First-principles data

Task: estimate the hybrid DFT (HSE06) result for Li substituting for Au in TmNi4Au (F-43m) (1 in 4) (remark: doubtful: the cells may be in different spin or electronic states, so their differences needn't come from the stated change).
Answer: D(E) averaged from about 0.4 eV below to about 0.4 eV above EF 0.415 states/eV per atom, spin polarisation near the Fermi level -51.12 %, total magnetic moment per cell 13.96 Bohr magnetons and maximum local spin moment 1.870 Bohr magnetons